DFT results

[PW6B95-D3(BJ)//ωB97X-D3(BJ)] the gas-phase oxidative addition Rh(C2H4)(acac) + SiH2Cl2 → Rh(SiH2Cl)(C2H4)(acac)Cl, acac: acetylacetonate (remark: the same calculation in ωB97M-V missed its lab check on transition metals' reaction enthalpies; the bond is only partly broken in the product): heat of reaction ΔH at 298 K = -122.6 kJ mol⁻¹
[PBEsol ΔSCF on r2SCAN geometries] wurtzite AlN in P63mc, vacancy of N next to interstitial H, charge 0, atom: Al with 1 H at 1.64 Å and 3 N at 1.89 to 1.91 Å, 1.6 Å from the defect (remark: such values missed their lab check, which had only other elements): Al 2p core-level shift relative to the perfect crystal = 0.10 eV
[ωB97M(2)//PBE0-D3(BJ)] gas-phase reaction As(NMe2)3 + NH3 → As(NH2)(NMe2)2 + HNMe2 (remark: not checked against measurements): heat of reaction at 298 K (ΔH, negative if exothermic) = 11.4 kJ mol⁻¹
[r2SCAN ΔSCF on r2SCAN+rVV10 geometries] CoSi2(111) (bare, Si-Co-Si termination), surface Si atom (bonded to 3 Co and Si, and to F of the adsorbate; level with the adsorbate-free surface's top heavy atom) beside reacted MoF6 (split into F4Mo (on Co and Si) and 2 × F (on Si)), coverage 0.91 per nm² (remark: its lab check passed, but had no case like this; other products may be lower): BE(Si 2p3/2) relative to the Fermi edge with single-line experimental calibration = 99.97 eV, Si 2p3/2 BE shift from the substrate signal = 0.58 eV, Si 2p3/2 initial-state shift vs. the substrate line = 0.52 eV, Si 2p3/2 core-level shift from the substrate line (final-state part only) = 0.06 eV
[PBEsol ΔSCF on r2SCAN+rVV10 geometries] clean (001)-oriented C54 TiSi2 surface, Mo atom (in ClMoO2; bonded to 2 O and Cl, and to 2 Si and Ti of the surface) of reacted MoO2Cl2 (split into ClMoO2 (on Si and Ti) and Cl (on Ti)), coverage 0.64 per nm² (remark: not checked against measurements; the thin slab distorts; the surface is metastable, as it has a lower form; other products may be lower; less sure for a transition metal in a compound): binding-energy shift ΔE_B of the Mo 3d5/2 level from that of Mo bound to 2 O and 2 Cl in gaseous MoO2Cl2 after addition of the adsorbate-free surface's work function φ = -6.82 eV
[RPBE] Σ = 17 [001](530) symmetrical tilt boundary in NaCl-type TiN (remark: not checked against measurements): separation energy = 1.51 J/m^2
[rev-vdW-DF2] SiH3SiHSiH3 adsorbed on Si-terminated tetragonal WSi2(112): net adsorbate charge (Bader partitioning of the electron density) = 0.01 e, adsorbate-induced work function change, one adsorbate per 1.24 nm² = -0.05 eV, harmonic ν_max of the adsorbate = 2147 1/cm
[DFT-LDA] polar orthorhombic (Pca21) Hf0.5Zr0.5O2 with Dy on 12.5% of the cation sites and compensating vacancies on 3.12% of the O sites, stress-free, one quasi-random Hf14Zr14Dy4O62 cell (remark: not checked against measurements): cell length a = 5.199 Å, unit-cell edge b = 5.038 Å, c lattice parameter = 5.079 Å